Computed values

Crystal; Space group; Case; Method; Remark; Result
In-Ga-Zn oxide (amorphous, 3:1:2 metal atomic ratio); -; "O atom (neighbours Zn at 1.98 Å (which has 4 O), Zn at 2.08 Å (4 O), In at 2.14 Å (3 O), In at 2.21 Å (6 O); 3.0 Å from the defect) at an O vacancy holding one H (charge 0; as H on metal; the missing O was bonded to 2 In and 1 Ga; nearest metals Ga at 1.8 Å, In at 2.4 Å, In at 2.5 Å, Ga at 3.1 Å and Zn at 3.2 Å)"; DFT (r2SCAN); "not checked against measurements; a learned potential made the glass; it may ionize in a larger cell; this form is never the stable one in HSE06"; "¹⁷O a_iso -38.3 MHz; ¹⁷O hyperfine tensor eigenvalue closest to zero -29.3 MHz; intermediate-magnitude principal value of the ¹⁷O hyperfine tensor -29.6 MHz; ¹⁷O hyperfine tensor eigenvalue of greatest magnitude -55.9 MHz"
amorphous In-Zn mixed oxide with a molar In-to-Zn ratio of 1:1; -; O atom (neighbours Zn at 1.87 Å (which has 4 O), Zn at 1.95 Å (4 O), In at 2.03 Å (5 O)), quenched structure 5, no defects, broadening of 1 eV, energy axis shifted so the ZnO peak matches experiment; r2SCAN with a full core hole; "such values missed their lab check; a learned potential made the glass"; "E_onset (O K-edge, σ = 0.25 Mb) 530.84 eV; centre of gravity of the oxygen K-edge X-ray absorption spectrum over 528–548 eV 538.56 eV; photon energy of the 1st of 4 absorption maxima at the oxygen K edge 533.8 eV; O K-edge photoabsorption peak location (no. 2 of 4) 536.9 eV; E_peak (O K-edge absorption, peak 3 of 4) 542.4 eV; O K-edge XAS peak position (4th of 4 peaks) 545.0 eV"
amorphous In-Ga-Zn oxide (In:Ga:Zn = 2:3:1); -; O atom (of those within 4 Å) whose 1s level changes most at an O vacancy holding two H (charge 0); HSE06 ΔSCF on r2SCAN geometries; "not checked against measurements; a learned potential made the glass; some sites include a lasting rearrangement of the glass"; "ΔEB(O 1s) relative to the O average in the defect-free film (mean of 8 sites) -0.15 eV; O 1s binding energy minus its mean over O atoms in the defect-free film, lowest of 8 sites -1.16 eV; Eb(O 1s, highest of 8 sites) − Eb(O 1s, defect-free film mean) 0.30 eV; 1σ spread of the O 1s core-level binding-energy shift over 8 sites 0.46 eV"
Ge-substituted Pca2₁ Hf0.75Zr0.25O2, 6.25% of cation sites; -; fully relaxed (zero stress), one Hf23Zr7Ge2O64 SQS realization, single ferroelectric domain, Voigt axes 1 ∥ long lattice vector and 3 ∥ P counted from fluorite; DFT (LDA); not checked against measurements; "elastic modulus C11 358 GPa; elastic modulus C22 396 GPa; elastic modulus C33 397 GPa; elastic modulus C23 139 GPa; elastic modulus C13 116 GPa; elastic modulus C12 141 GPa"
As occupying Si sites at the (211) twin boundary of C11b WSi2; -; substitutional at the most compressed Si site, one solute per 0.85 nm²; DFT (r2SCAN); not checked against measurements; segregation energy E_seg (zero: solute substituting in bulk WSi2, negative: bound) 0.02 eV
Pca2_1 HfO2 (011) slab in vacuum (8 cation layers); -; bulk P along [001], NH-substituted surfaces (1 O replaced per 37 Å² on each); r2SCAN on r2SCAN+rVV10 geometries; "not checked against measurements; includes the effect of the field from its faces' net charge; the bare film is only metastable; it may have no barrier to the lower form; only metastable"; formation energy per NH replacing one O of the pristine slab, using NH3 and producing H2O (negative if favorable) 1.088 eV
thermal ALD of ruthenium films on Ru(0001) from RuH2(PF3)4, with CH3CH(CH3)OH as the second reactant; -; doses: 10 Pa for 2 s then 100 Pa for 10 s, with 5 s purges; a mean-field microkinetic model on optB88-vdW//rev-vdW-DF2 (worse than guessing on published processes); "this model missed its lab check; unlimited, CVD-like growth from an endless supply of gas, with solid C favoured"; "net GPC (Ru, 100 °C) 0.33 atoms/nm²; net GPC (Ru, 200 °C) 0.31 atoms/nm²"
GaN; -; phosphorus-beryllium pair (P_N–Be_i), charge +1, spin 1/2, about Cs symmetry, nucleus: P with 1 Be at 2.09 Å and 4 Ga at 2.24 to 2.26 Å, part of the defect, 2.09 Å from the atom with the most spin; DD-PBE0 on HSE06 geometries; "this charge is never the stable one; the isotropic part lacks core polarization"; "isotropic ³¹P hyperfine coupling constant 59.7 MHz; anisotropic part of the ³¹P hyperfine tensor, (A∥ − a_iso)/2 6.58 MHz"
AlN; -; hydrogen-nitrogen pair (H_i–N_i), charge +1, C1 symmetry, local vibrational mode: the 3rd highest of 4, mainly a stretch of N-N; PBEsol at r2SCAN's lattice; -; harmonic frequency 1257 cm⁻¹
step in which adsorbed CHCHCHCHCHCH and adsorbed O react to give adsorbed CHCHCHCCHCH and adsorbed OH on Rh(100); -; -; rev-vdW-DF2; this method missed its lab check; ETS − EIS, with the reactants adsorbed separately as the initial state 1.57 eV
aqueous H2O2 with HF oxidizing the Ge-Ge bond of the germanium model cluster GeH(GeH3)2-GeH3; -; 3 additional explicit water molecules, 1 M preassociated etchant, single-step oxidation; B3LYP-D4/C-PCM; "this method missed its lab check; B3LYP-D4 and ωB97M-V disagree, so the saddle may be misplaced; ωB97M-V's barriers for Ge and SiGe are far above those from measured etch rates"; Gibbs free energy rise ΔG (25 °C, between the two barrier-defining points of ωB97M-V) 126.4 kJ/mol
clean (100) facet of TiC; -; ordered monolayer of the amine C4H11N (R-NH2 → RNH2*, R = butyl); optB88-vdW on rev-vdW-DF2 geometries; "not checked against measurements; a small difference, which magnifies errors"; "differential reaction energy per molecule from 3.57 to 4.29 molecules/nm² (negative = favorable) -1.0 eV; differential reaction energy per molecule from 4.29 to 5.36 molecules/nm² (negative = favorable) -1.1 eV"
amorphous HfO2 on amorphous In3GaZn2O8; -; "In atom (bonded to 5 O at 2.05 to 2.32 Å; 2.2 Å from the defect's centre; 3.8 Å into the amorphous In3GaZn2O8 from the interface) at an O vacancy with added 2 H (charge +4; 2.1 Å into the amorphous In3GaZn2O8 from the interface) in a stack"; hybrid DFT (HSE06); "one small model of the interface; includes a wider rearrangement of the stack; the passivant doesn't stay bonded at the defect"; ground-state intrinsic atomic orbital charge q_IAO of In 1.25 e
Si–B scission in SiF3–BH3⁻ by OH⁻ in aqueous solution (cluster model for boron-doped Si); -; extra explicit waters: 3, etchant: 1 M, mechanism: associative; PBE0-D3(BJ)/SMD//B3LYP-D4; "this method missed its lab check; continuum solvation is poor at so high a charge"; "activation free energy at 25 °C (largest rise from the reactants or any earlier minimum) 112.7 kJ/mol; log10 of the pseudo-first-order Eyring rate constant per bond in s⁻¹ at 25 °C and 1 mol/L etchant -7.0"
hexagonal Pd2Si; P-62m; vacancy-mediated cobalt diffusion, on the Pd sublattice, in a pair with one Pd vacancy; RPBE on r2SCAN geometries; "not checked against measurements; a lower path may be missing; activation energies built on it missed their lab check"; "migration energy in the (001) plane 1.44 eV; upper limit on the migration energy for diffusion in all three dimensions 1.44 eV; highest saddle-point energy for solute jumps, relative to the most stable solute–vacancy pair 1.44 eV"
OH on Ir(211) at an initial Cp coverage of 1.6 nm⁻²; -; slab area 1.82 × 10⁻¹⁴ cm² per cell; optB88-vdW//rev-vdW-DF2; the same calculation in rev-vdW-DF2 missed its lab check on clean surfaces; formation energy relative to H2O(g) and H2(g) -0.60 eV